Simulation summary

wurtzite AlN with Sr on 25% of the cation sites and Ge on 25% of the cation sites (stress-free, one quasi-random Al24Sr12Ge12N48 cell) was studied in DFT-LDA (remark: the same calculation in r2SCAN+rVV10 missed its lab check), where its ε$_{xx}$^∞ (x ⊥ c) equals 5.60 and its ion-clamped dielectric constant parallel to c equals 5.68.
w-ZnO:Ca with Ca at 25% of cation sites ((0001) film, +2% biaxial strain, one Zn$_{36}$Ca$_{12}$O$_{48}$ SQS) was studied in r2SCAN+rVV10 (remark: this method missed its lab check), where its ε$_{xx}$^∞ (x ⊥ c) equals 3.98 and its ion-clamped dielectric constant parallel to c equals 3.95.
Within DFT-LDA, w-ZnO:Cd with Cd at 8.33% of cation sites ((0001) film, -1% biaxial strain, one Zn$_{44}$Cd$_{4}$O$_{48}$ SQS) (remark: the same calculation in r2SCAN+rVV10 missed its lab check) is found to have an ε$_{xx}$^∞ (x ⊥ c) of 5.44 and an ion-clamped dielectric constant parallel to c of 5.51.
wurtzite GaN co-doped with Be (16.7% of cation sites) and Ge (16.7% of cation sites) (no applied stress, one SQS realization with cell contents Ga$_{32}$Be$_{8}$Ge$_{8}$N$_{48}$) was studied in DFT (PBEsol) (remark: the same calculation in r2SCAN+rVV10 missed its lab check), where its ε$_{xx}$^∞ (x ⊥ c) equals 5.78 and its ion-clamped dielectric constant parallel to c equals 6.00.